{"compound": "α-quartz silica", "system": "H_i", "method": "r2SCAN with HSE06 band edges", "no-phonon line energy for hole trapping by the defect in charge state -1 [eV]": 4.77, "relaxation energy E_rel (hole capture, initial charge -1) [eV]": 2.39, "average phonon energy ⟨ħω⟩ for hole trapping at a defect of charge -1 [meV]": 80, "S (Huang–Rhys, lower bound) for h⁺ capture at q = -1": 29.8, "classical hole capture barrier from the configuration coordinate diagram (initial charge -1) [eV]": 0.60, "peak emission energy Eem for hole capture at charge -1 (if radiative) [eV]": 2.38}